Simulation summary

[r2SCAN+U] Bi2FeGaO6 (No. 1): spontaneous electric polarisation (P_s) = 153 μC/cm2, upper limit of the energy barrier to polarisation reversal = 112 meV/atom, polar double-well depth (upper bound) = 112 meV/atom, upper bound on the ideal switching field = 24.7 MV/cm, energy of the nonpolar reference structure relative to the polar phase = 112 meV/atom
[r2SCAN and HSE06] BaRuO4 (No. 14): vibrational frequency with the highest IR intensity = 754 1/cm, intensity of the strongest infrared line = 601 km/mol, sum of IR intensities = 3140 km/mol, frequency of the highest polar LO mode = 867 1/cm
[r2SCAN meta-GGA] CaHfO3 (No. 74): formation energy per atom = -3.63 eV per atom [measured: CaHfO3 (Pnma): formation enthalpy = -433 kcal/mol, or -3.755 eV/atom (298 K)]
[HSE06 + SOC] CuInTeS (No. 9), electrons in the conduction band: maximum S²σ/τ at 600 K for abs(S) ≥ 100 μV/K = 3.7 ×10¹⁰ W/(m K² s), maximum S²σ/τ at 900 K for abs(S) ≥ 100 μV/K = 8.1 ×10¹⁰ W/(m K² s)
[r2SCAN meta-GGA] ilmenite-type MgGeO3 (R-3): frequency of the highest polar LO mode = 758 1/cm
[r2SCAN meta-GGA] NaCrSeS (R3m), at 300 K: a-axis phonon thermal conductivity κ_ph = 8.6 W m⁻¹ K⁻¹, lattice thermal conductivity along the b axis = 8.6 W m⁻¹ K⁻¹, κ_ph ∥ c = 2.5 W m⁻¹ K⁻¹
[r2SCAN+rVV10] beta-NaFeO2-type LiInSe2: average phonon frequency of the Li atoms = 326 1/cm, average phonon frequency of the In atoms = 126 1/cm, average phonon frequency of the Se atoms = 136 1/cm
[HSE06 + SOC] Cd3ZnSe4 (No. 215), hole carriers: Seebeck coefficient (1e+18 cm⁻³ doping, 900 K) = 678 uV/K, Seebeck coefficient (1e+19 cm⁻³ doping, 900 K) = 480 uV/K, Seebeck coefficient (1e+20 cm⁻³ doping, 900 K) = 288 uV/K, Seebeck coefficient (1e+21 cm⁻³ doping, 900 K) = 132 uV/K
[r2SCAN meta-GGA] NaTbO2 (No. 141), 600 K: a-axis phonon thermal conductivity κ_ph = 3.3 W m⁻¹ K⁻¹, lattice thermal conductivity along the b axis = 3.3 W m⁻¹ K⁻¹, κ_ph ∥ c = 3.0 W m⁻¹ K⁻¹
[r2SCAN+U] olivine-type NiPO4: average on-site force constant of Ni = 271 N/m, average on-site force constant of P = 790 N/m, average on-site force constant of O = 311 N/m
[r2SCAN + SOC] Ag2CdGeTe4 (No. 82), electrons in the conduction band (remark: The undoped crystal's own electrons and holes change the coefficient by 10 μV/K or more up to 10¹⁸ per cm³ at 600 K and up to 10¹⁹ at 900 K, and the second set's often at heavier doping and lower temperature too. Those values hang on the gap, and on giving electrons and holes the same relaxation time. r2SCAN usually makes a gap too narrow. HSE06 gives these bands a gap of 0.61 eV): Seebeck coefficient (1e+18 cm⁻³ doping, 900 K) = -77 uV/K, Seebeck coefficient (1e+19 cm⁻³ doping, 900 K) = -168 uV/K, Seebeck coefficient (1e+20 cm⁻³ doping, 900 K) = -177 uV/K, Seebeck coefficient (1e+21 cm⁻³ doping, 900 K) = -79 uV/K
[r2SCAN+U] NaCrGe2O6 pyroxene, 600 K: a-axis phonon thermal conductivity κ_ph = 2.1 W m⁻¹ K⁻¹, lattice thermal conductivity along the b axis = 2.4 W m⁻¹ K⁻¹, κ_ph ∥ c = 3.0 W m⁻¹ K⁻¹